DFT results

Crystal & Space group & System & Theory & Remark & Result \\
\hline
PtCu & C2, monoclinic & - & DFT-PBEsol & - & isotropically averaged Drude plasma energy 4.749 eV; mean ρ$_0$ × λ over crystal directions 9.730 10⁻¹⁶ Ω m²; energy relative to the R-3m ordering 61.97 meV atom⁻¹ \\
TiGa$_2$ & P6/mmm, hexagonal & - & DFT-PBE & doubtful & isotropically averaged Drude plasma energy 4.026 eV \\
Ga$_2$Sn & P6$_3$/mmc, hexagonal & - & DFT-PBEsol & - & isotropically averaged Drude plasma energy 9.202 eV; free-carrier plasma energy in the c direction 9.655 eV; mean ρ$_0$ × λ over crystal directions 7.653 10⁻¹⁶ Ω m²; in-plane ρ$_0$ × λ (⊥ c) 8.057 10⁻¹⁶ Ω m²; ρλ product along [001] 6.954 10⁻¹⁶ Ω m² \\
α-Bi & - & - & DFT (LDA) & - & isotropically averaged Drude plasma energy 2.220 eV; basal-plane Drude plasma energy ħω_p 2.440 eV \\
Ti$_2$ZrC$_3$ & I4/mmm, tetragonal & - & DFT-PBEsol & doubtful & isotropically averaged Drude plasma energy 2.855 eV; free-carrier plasma energy in the c direction 3.009 eV \\
CaSr3 & Pm-3m & - & DFT-PBE & - & isotropically averaged Drude plasma energy 2.149 eV; mean ρ$_0$ × λ over crystal directions 20.28 10⁻¹⁶ Ω m² \\
NiTe$_2$ & P-3m1, trigonal & in the PdTe$_2$ lattice & rev-vdW-DF2 & doubtful & isotropically averaged Drude plasma energy 4.629 eV; basal-plane Drude plasma energy ħω_p 4.792 eV \\
NbMoCr$_2$N$_2$ & P4mm, tetragonal & - & DFT-PBE & - & isotropically averaged Drude plasma energy 4.643 eV; basal-plane Drude plasma energy ħω_p 5.457 eV; free-carrier plasma energy in the c direction 2.261 eV; mean ρ$_0$ × λ over crystal directions 12.39 10⁻¹⁶ Ω m²; in-plane ρ$_0$ × λ (⊥ c) 9.275 10⁻¹⁶ Ω m²; ρλ product along [001] 37.74 10⁻¹⁶ Ω m² \\
Ag$_2$CuAl$_2$ & I4/mmm, tetragonal & in the Co$_2$CuAl$_2$ lattice & DFT-PBEsol & - & isotropically averaged Drude plasma energy 7.037 eV; basal-plane Drude plasma energy ħω_p 7.246 eV; free-carrier plasma energy in the c direction 6.599 eV; mean ρ$_0$ × λ over crystal directions 10.97 10⁻¹⁶ Ω m²; in-plane ρ$_0$ × λ (⊥ c) 10.33 10⁻¹⁶ Ω m²; ρλ product along [001] 12.52 10⁻¹⁶ Ω m² \\
Cd$_3$GaN & Pm-3m, cubic & - & DFT-PBEsol & - & isotropically averaged Drude plasma energy 5.108 eV; mean ρ$_0$ × λ over crystal directions 10.69 10⁻¹⁶ Ω m²; Poisson's ratio (Voigt–Reuss–Hill average) 0.417; longitudinal sound speed in the polycrystalline material 3.520 km s⁻¹; isotropic aggregate V$_S$ 1.327 km s⁻¹; θ$_D$ from elastic constants 168.1 K \\
alpha-Ca & - & at p = 4 GPa & DFT-PBE & doubtful & isotropically averaged Drude plasma energy 3.010 eV; mean ρ$_0$ × λ over crystal directions 14.24 10⁻¹⁶ Ω m² \\
antiperovskite La$_3$PbC & - & - & DFT-PBEsol & - & isotropically averaged Drude plasma energy 2.813 eV; mean ρ$_0$ × λ over crystal directions 26.23 10⁻¹⁶ Ω m²; Poisson's ratio (Voigt–Reuss–Hill average) 0.233; longitudinal sound speed in the polycrystalline material 3.966 km s⁻¹; isotropic aggregate V$_S$ 2.339 km s⁻¹; θ$_D$ from elastic constants 255.4 K \\
CaPb3 & Pm-3m & - & DFT-PBE & - & isotropically averaged Drude plasma energy 4.576 eV; mean ρ$_0$ × λ over crystal directions 20.67 10⁻¹⁶ Ω m² \\
CsCl-type RuSi & Pm-3m, cubic & - & DFT-PBE & - & isotropically averaged Drude plasma energy 5.771 eV; mean ρ$_0$ × λ over crystal directions 16.62 10⁻¹⁶ Ω m² \\
TiTaRu$_2$ & Fm-3m, cubic & - & DFT-PBE & - & isotropically averaged Drude plasma energy 4.877 eV; mean ρ$_0$ × λ over crystal directions 9.687 10⁻¹⁶ Ω m²; Poisson's ratio (Voigt–Reuss–Hill average) 0.357; longitudinal sound speed in the polycrystalline material 5.340 km s⁻¹; isotropic aggregate V$_S$ 2.515 km s⁻¹; θ$_D$ from elastic constants 339.3 K \\
MgPd & Pm-3m & on the lattice of MgAu & LDA (VWN) & - & isotropically averaged Drude plasma energy 7.408 eV; mean ρ$_0$ × λ over crystal directions 8.548 10⁻¹⁶ Ω m² \\